Simulation summary

Na2GaAlO4 in I-4 by hybrid DFT (HSE06) -> calculated bandgap energy 5.2 eV
Os4Si3Ge in R3 by hybrid DFT (HSE06) -> effective mass of electrons 1.41 m₀